{"formula": "Ru2IrCo", "sg": "P-6m2", "case": "Ni substituting for Ir, 25% Ni", "xc": "LDA", "remark": "doubtful: the run may have ended in a false, metastable or unconverged electronic or spin state", "density of states within about 0.4 eV of the Fermi energy [states/eV per atom]": 1.237, "total magnetization of the cell [μ_B]": 0.004, "maximum local spin moment [μ_B]": 0.003}
{"formula": "Fe7 Ni1", "sg": "P4/mmm", "case": "Fe-site Pt (site 2 of 3), 1 in 28", "xc": "r2SCAN", "density of states within about 0.4 eV of the Fermi energy [states/eV per atom]": 0.804, "spin polarization near the Fermi level [%]": -66.26, "total magnetization of the cell [μ_B]": 74.72, "maximum local spin moment [μ_B]": 2.730}
{"formula": "C1 Nb1 Sn1 V1", "sg": "P3̄m1", "xc": "HSE06", "density of states within about 0.4 eV of the Fermi energy [states/eV per atom]": 0.440}
{"formula": "Mo3 Nb1 V1", "sg": "C2/c", "xc": "HSE06", "density of states within about 0.4 eV of the Fermi energy [states/eV per atom]": 0.498}
{"formula": "Al2 As2 In1 N1", "sg": "P1", "xc": "PBEsol", "density of states within about 0.4 eV of the Fermi energy [states/eV per atom]": 0.097}
{"formula": "C1 N4 Ti8", "sg": "R3̄m", "case": "neutral Ti-site vacancy (4-fold site), 26-atom cell", "xc": "r2SCAN-L", "density of states within about 0.4 eV of the Fermi energy [states/eV per atom]": 0.523}
{"formula": "Nb2 Ta1 Zr1", "sg": "P4/mmm", "case": "Nb-site W, 25% W", "xc": "HSE06", "density of states within about 0.4 eV of the Fermi energy [states/eV per atom]": 1.128}
{"formula": "YZr3N4", "sg": "Pm-3m", "case": "Sc substituting for Zr, 1 in 12", "xc": "r2SCAN+SOC", "density of states within about 0.4 eV of the Fermi energy [states/eV per atom]": 0.274}
{"formula": "Ir3 Ru1 Si2", "sg": "Pmc2₁", "xc": "r2SCAN+SOC", "density of states within about 0.4 eV of the Fermi energy [states/eV per atom]": 0.490}
{"formula": "Mg2Ag3In", "sg": "Cmmm", "case": "Ga substituting for In, 25% Ga", "xc": "rMGGAC", "density of states within about 0.4 eV of the Fermi energy [states/eV per atom]": 0.241}
{"formula": "ordered Zr₀.₅Ti₀.₅Te₂", "sg": "P2/m", "case": "neutral Te on the Ti site, 24-atom cell", "xc": "TM", "density of states within about 0.4 eV of the Fermi energy [states/eV per atom]": 0.412}
{"formula": "La1 Pd6 Si4", "sg": "P6̄m2", "case": "Si-site Sn (9-fold site), 1 in 12", "xc": "optB86b-vdW", "density of states within about 0.4 eV of the Fermi energy [states/eV per atom]": 0.455}
{"formula": "Ba1 Ir1 O3", "sg": "C2/c", "case": "Ba-site K (10-fold site), 1 in 6", "xc": "r2SCAN+rVV10", "density of states within about 0.4 eV of the Fermi energy [states/eV per atom]": 0.609}
{"formula": "Co6 Pd1", "sg": "R3̄m", "case": "Co-site Ni (site 1 of 3), 16.7% Ni", "xc": "WC", "density of states within about 0.4 eV of the Fermi energy [states/eV per atom]": 1.139, "spin polarization near the Fermi level [%]": -68.54, "total magnetization of the cell [μ_B]": 9.435, "maximum local spin moment [μ_B]": 1.768}
{"formula": "ordered NbS₀.₅Se₁.₅", "sg": "P6̄m2", "case": "neutral S-site vacancy, 36-atom cell", "xc": "HSEsol", "density of states within about 0.4 eV of the Fermi energy [states/eV per atom]": 0.531}
{"formula": "Zr12AgAl3", "sg": "P4/mmm", "xc": "HSE06", "density of states within about 0.4 eV of the Fermi energy [states/eV per atom]": 0.739}